- amorphous HfO2 with 6.7 OH per nm², reaction O-H* + HfCp2Cl2 → O-Hf(C5H5)2Cl* + HCl (HfCp2Cl2 = dichlorobis(cyclopentadienyl)hafnium) at a full inhibitor layer of acetylacetone (enol) (bound by Hacac + OH* → C5H7O2* + H2O; 3.3 per nm²), less one molecule per cell,, 1.19 nm² cell, gas at 10 Pa: transition-state theory on r2SCAN+rVV10 (remark: not checked against measurements; a higher saddle may lie on the way; a spectator ligand has slipped on or left its metal; from a constrained structure, not a true saddle; one patch of a glass that a learned potential made; the true top may be higher; with estimated vibrations) log10 of the net rate per site in s⁻¹, ignoring competing reactions (150 °C) -30.0, log10 of the net rate per site in s⁻¹, ignoring competing reactions (250 °C) -24.3, log10 of the net rate per site in s⁻¹, ignoring competing reactions (350 °C) -20.5
- a-Si3N4 surface bearing 4.3 NH2 groups and 4.3 NH groups per nm², reaction Mo(CO)6 → Mo(CO)5* + CO at a full inhibitor layer of trichloro(propyl)silane (bound by Si(nPr)Cl3 + H* → SiC3H7Cl2* + HCl; 2.6 per nm²), less one molecule per cell,, 1.16 nm² cell, gas at 10 Pa: transition-state theory on ωB97M-V//r2SCAN+rVV10 (remark: not checked against measurements; its edge-sharing tetrahedra may be unusually reactive; one patch of a glass that a learned potential made; the slab has a lower form; with estimated vibrations) log10 of the net rate per site in s⁻¹, ignoring competing reactions (150 °C) -14.9, log10 of the net rate per site in s⁻¹, ignoring competing reactions (250 °C) -12.1, log10 of the net rate per site in s⁻¹, ignoring competing reactions (350 °C) -10.2